Task: estimate the r2SCAN+rVV10 result for HfCp(NMe2)3 adsorbed on bare θ-TaN(0001), ending in Ta (coverage 1.12 per nm², intact) (remark: this method missed its lab check; the surface is metastable, as it has a lower form).
Answer: ΔE_ads (negative means binding) -3.73 eV

Q: What does r2SCAN-D4//PBE0-D3(BJ) give for the gas-phase reaction [Lu(OH)3]2 → 2 Lu(OH)3 (remark: not checked against measurements)?
A: The 298 K dissociation enthalpy is 296.2 kJ mol⁻¹.

Task: estimate the r2SCAN+rVV10 result for the reaction Sc (adatom) + In (top layer) → Sc (top layer) + In (adatom) (incorporation of an adatom) on unpassivated clean InN(10-10) surface (1.61 nm² surface cell).
Answer: Bader charge of the Sc atom (as an adatom) 1.55 e and Bader charge of the Sc atom (in the top layer) 1.86 e

Task: estimate the PBEsol ΔSCF on r2SCAN+rVV10 geometries result for a Cl atom (in Cl4Si2; bonded to Si, and to Ni of the surface) of reacted Si2Cl6 (split into Cl4Si2 (on Ni and Si) and 2 × Cl (on Si)) on clean NiSi(010) surface (indexed in Pnma with b as the shortest axis) (adsorption density 0.89 nm⁻²) (remark: not checked against measurements; the thin slab distorts; the surface is metastable, as it has a lower form; other products may be lower).
Answer: Cl 2p3/2 core-electron binding energy shift (ΔCEBE) relative to Cl bound to Si in an isolated Si2Cl6 molecule once the adsorbate-free substrate's work function is added -2.62 eV

Q: What does transition-state theory on HSE06-D3(BJ)//r2SCAN+rVV10 give for the reaction O-H* + MoO2Cl2 → O-MoO2Cl* + HCl at a full inhibitor layer of (diethylamino)trimethylsilane (bound by SiMe3(NEt2) + H* → SiC3H9* + C4H11N; 2.7 per nm²) on amorphous Al2O3 film surface with an areal OH density of 7.2/nm² (surface cell area 1.11 nm², p = 10 Pa) (remark: not checked against measurements; one patch of a glass that a learned potential made; the slab has a lower form; with estimated vibrations)?
A: The Arrhenius activation energy of the reaction from the adsorbed state at 400 °C is 0.67 eV, the decadic logarithm of the rate coefficient in s⁻¹ for reaction out of the adsorbed state at 400 °C is 8.2, the log10 of the back-reaction rate constant in s⁻¹ at 400 °C is 8.5 and the log10 of the reactive sticking probability at 400 °C is -5.2.

Task: estimate the ωB97M-V//ωB97X-D3(BJ) result for the gas-phase ligand-exchange reaction SiHCl3 + Al(CH3)3 → SiCl3CH3 + AlH(CH3)2 (remark: not checked against measurements).
Answer: activation enthalpy ΔH‡ at 298 K for the singlet pathway from isolated reactants 78.2 kJ mol⁻¹

Q: What does scalar-relativistic r2SCAN give for a two-atom system of uncharged Na and Pd in free space (spin-polarized (unrestricted), lowest state found)?
A: The N↑ − N↓ at 0.2 Å separation is 3, the N↑ − N↓ at 0.25 Å separation is 3, the N↑ − N↓ at 0.3 Å separation is 3, the N↑ − N↓ at 0.35 Å separation is 3, the N↑ − N↓ at 0.4 Å separation is 1 and the N↑ − N↓ at 0.45 Å separation is 1.

Q: What does unimolecular rate theory on ωB97M(2)//PBE0-D3(BJ) give for gaseous PF3 (10 Pa diluted in 100 Pa N2) (remark: the same calculation in ωB97M-V missed its lab check on main-group rates)?
A: The log10 of the upper limit to the total single-step unimolecular decomposition rate in s⁻¹ at 100 °C is -62.0, the log10 of the upper limit to the total single-step unimolecular decomposition rate in s⁻¹ at 200 °C is -46.1, the log10 of the upper limit to the total single-step unimolecular decomposition rate in s⁻¹ at 300 °C is -35.9 and the log10 of the upper limit to the total single-step unimolecular decomposition rate in s⁻¹ at 400 °C is -28.7.